Simulation summary

Fr2AgSbCl6 in Fm-3m, no. 225 by r²SCAN+rVV10 -> E above hull 0.0 meV atom⁻¹, volumetric mass density 4.87 g cm⁻³, DFT+SOC formation energy -1.561 eV/atom
ZrSbSe in Immm, no. 71 by DFT (r2SCAN) -> per-atom electron population of the occupied Se(4p) states 4.6, occupied Se 4p band center relative to the Fermi level -3.27 eV